Calculated properties

chlorinated (-111)-oriented slab of monoclinic HfO2 with 9.2 × 10¹⁴ chlorine atoms per cm², top Hf atom (originally bonded to 4 O and 3 Cl) carrying 3 tfac (the surface has 3 Cl fewer; tfac = trifluoroacetylacetonate), periodic surface cell, 1.31 nm² in area
functional: r2SCAN+rVV10
remark: crowded by its periodic images; includes the strain of a crowded layer
net Bader charge on the Hf atom: 2.75 e
total net charge on the ligands (Bader): -2.03 e
outward displacement Δz of the hafnium atom: 2.57 Å
shortest Hf-surface bond distance, d_min: 2.05 Å
remaining back-bond count of the Hf atom to the surface: 2